DFT results

Task: estimate the r2SCAN on r2SCAN+rVV10 geometries result for a surface O atom (bonded to H and 2 Zr, and to Hf of the adsorbate; 0.2 Å above the adsorbate-free surface's top heavy atom) beside the adsorbed product of the step O-Hf(NEtMe)3* + H2O → O-Hf(NEtMe)2(OH)* + HNEtMe (earlier: Hf(NEtMe)4 binds at O-H and loses NEtMe as HNEtMe) on hydroxylated monoclinic ZrO2(001), with 7.5 bridging OH per nm² (coverage 0.93 per nm²) (remark: the product may have lower forms).
Answer: net Bader charge of the oxygen atom in the ground state -1.37 e and Bader charge of O with the core hole (hole charge included) -0.86 e

Q: What does r2SCAN on r2SCAN+rVV10 geometries give for a surface O atom (bonded to Al, and to Si of the adsorbate; level with the adsorbate-free surface's top heavy atom) beside the adsorbed product of the step O-H* + Si2Cl6 → O-Si(SiCl3)Cl2* + HCl (SiCl3 = trichlorosilyl) on am-Al2O3 with a surface OH concentration of 7.2 per nm² (coverage 0.90 per nm²) (remark: one small patch, and a learned potential made the glass; the surface is metastable, as it has a lower form; the product may have lower forms)?
A: The net Bader charge of the oxygen atom in the ground state is -1.60 e and the Bader charge of O with the core hole (hole charge included) is -0.90 e.

Q: What does r²SCAN give for oxygen on the phosphorus site adjacent to oxygen on the phosphorus site in cubic InP in F-43m (charge 0, atom: O with 4 In at 2.20 to 2.70 Å, part of the defect)?
A: The net Bader charge on O in the ground state is -1.13 e.

Q: What does r2SCAN on r2SCAN+rVV10 geometries give for an O atom (bonded to N of the surface) of reacted O2 (split into O (on N) and O (on Si)) on amorphous Si2N2O surface bearing 1.7 NH2, 3.4 OH and 3.4 NH nm⁻² (coverage 0.85 per nm²) (remark: one small patch, and a learned potential made the glass; the surface is metastable, as it has a lower form; other products may be lower)?
A: The net Bader charge of the oxygen atom in the ground state is -0.34 e.